First-principles data

At the r²SCAN on r²SCAN+rVV10 geometries level, an O atom (bonded to C and Ta; one of 5 alike) of intact adsorbed Ta(OEt)5 on α-cristobalite SiO2(101) with 4.9 single silanols per nm² (coverage 0.61 per nm²) shows a ground-state Bader charge of O of -1.16 e, a Bader charge on O in the core-hole state, including the charge of the hole of -0.69 e, a ΔN_Bader of the adsorbate (core-hole state minus ground state, overestimates charge transfer) of 0.07 and a range of initial-state O 1s core-level shifts among like atoms (max − min) of 0.54 eV.